Calculated properties

gas-phase reaction Si(NHtBu)4 → Si(NH2)(NHtBu)3 + Me2C=CH2
functional: ωB97M(2)//PBE0-D3(BJ)
remark: not checked against measurements
activation enthalpy at 298 K (one step): 280.0 kJ/mol

the reaction Al(C2H5)(Cp)* → Al(Cp)* + C2H5* on Al-terminated Al3Ti(110)
functional: harmonic transition-state theory on optB88-vdW//rev-vdW-DF2
remark: the same calculation in rev-vdW-DF2 missed its lab check on barriers; the saddle has no imaginary mode on a rigid slab
log10 of the forward rate constant in s⁻¹ (200 °C): 11.5
log10 of the forward rate constant in s⁻¹ (300 °C): 11.7
log10 of the forward rate constant in s⁻¹ (400 °C): 11.8
log10 of the backward rate constant in s⁻¹ (300 °C, per site at unit coverages): 11.1